With ωB97M-V//ωB97X-D3(BJ), we obtain for the gas-phase dissociation TaHCl4⁻ → TaHCl3⁻ + Cl (remark: not checked against measurements) a ΔE_diss(0 K) of 4.46 eV.

With r2SCAN with HSE06 band edges + a polaron self-interaction correction, we obtain for Zr on Al's site in zinc-blende AlAs [F-43m] (remark: this method missed its lab check on levels) a zero-phonon line energy E_ZPL for capture of a hole by the defect with charge 0 of 1.45 eV, a Franck–Condon shift for hole capture at charge 0 of 0.12 eV and an emission linewidth at 300 K for hole capture by the 0 charge state of 0.19 eV.

Calculations on the aqueous cleavage of the B-N bond of B(NH2)(OH)-NHB(NH2)2 (a cluster model of boron nitride) by F⁻ (3 further explicit waters, etchant at 1 mol/L, associative path) with ωB97M-V/SMD//B3LYP-D4 (remark: this method missed its lab check) yield a product-complex free energy at 25 °C, referenced to the free reactants of 32.0 kJ/mol.

With r2SCAN-D4//ωB97X-D3(BJ), we obtain for the gas-phase dissociative ionization e⁻ + Mo(OMe)4 → Mo(OMe)3 + OCH3⁺ (rearranged) + 2 e⁻ (remark: not checked against measurements; a ground state's spin is unsure) a thermodynamic threshold (T = 0 K) of 10.55 eV.

Calculations on the gas-phase dissociative ionization e⁻ + AsMe3 → AsMe2 + CH3⁺ + 2 e⁻ with ωB97M-V//ωB97X-D3(BJ) (remark: not checked against measurements) yield a thermodynamic threshold (T = 0 K) of 12.47 eV.

Calculations on an O atom (neighbours Ga at 1.81 Å (which has 4 O), Zn at 1.94 Å (5 O), Zn at 2.10 Å (4 O); 3.42 Å from the defect) at interstitial H (charge -1; as H on metal; nearest metals Zn at 1.8 Å, In at 1.9 Å, Zn at 2.8 Å, Ga at 3.0 Å and Zn at 3.2 Å) in a-InGaZnO (In:Ga:Zn = 1:2:1) with DFT (r2SCAN) (remark: such values missed their lab check; a learned potential made the glass; usually not the lowest form at this charge; includes a lasting rearrangement of the glass; the sign means little, as η is near 1) yield an oxygen-17 quadrupolar coupling C_Q of 3.99 MHz and an asymmetry parameter of the nuclear quadrupole interaction of 0.90.

Calculations on gaseous Mo(NtBu)(OH) (name: (tert-butylimido)(hydroxo)molybdenum) with ωB97X-D3(BJ) yield a zero-point vibrational energy (ZPVE) of 3.802 eV.

With DFT (r2SCAN), we obtain for V_N defect in the interface region of SiO₂ on GaN(11̄00) (interface 2, 6.2 Å into GaN, 4×Ga coordination) (remark: one site in one model; the same calculation in HSE06 missed its lab check) a Fermi level position above the GaN VBM where the stable charge state changes between +1 and 0 of 2.36 eV.

Calculations on the CH₃NHCH₂* → CH₃NHCH* + H* step on the Ni-terminated δ-Ni₂Si(100) slab (axes b < a < c) with r2SCAN+rVV10//rev-vdW-DF2 (remark: not checked against measurements) yield a reaction energy E_rxn, non-interacting separate adsorbates of 0.31 eV.

Calculations on the point defect Cuᵢ in alpha-Al₂O₃ (charge +3, spin 1, about S6 symmetry, nucleus: Cu with 6 O at 1.92 Å, part of the defect and with the most spin) with r2SCAN on HSE06 geometries yield a Voronoi atomic spin population ρ of 0.945 electrons.

Calculations on the reaction N-H* + SiH2(NEt2)2 → N-SiH(NEt2)2* + H2 (first ligand exchange) on β-phase Si₃N₄(0001) at coverages of 6.0 NH₂ nm⁻² and 6.0 NH nm⁻² (in-plane supercell area of 1.50 nm²) with r2SCAN+rVV10 yield an E_HOMO (slab, vs. vacuum, after reaction, any gas product removed) of -4.32 eV, an energy of the slab's lowest unoccupied state relative to the vacuum level after reaction and removal of any gas-phase product of -0.58 eV and a change in outward dipole moment per cell from the pre-reaction to the post-reaction surface (any gaseous product removed) of -0.07 e Å.

With DFT (r2SCAN), we obtain for Co on Al's site in wurtzite AlN [P63mc] a shortest Co–N separation, defect charge 0 of 1.94 Å, an off-center distance of the Co dopant, charge state 0 of 0.01 Å, a shortest Co–N separation, defect charge -1 of 2.01 Å, an off-center distance of the Co dopant, charge state -1 of 0.02 Å, a shortest Co–N separation, defect charge -2 of 2.03 Å and an off-center distance of the Co dopant, charge state -2 of 0.07 Å.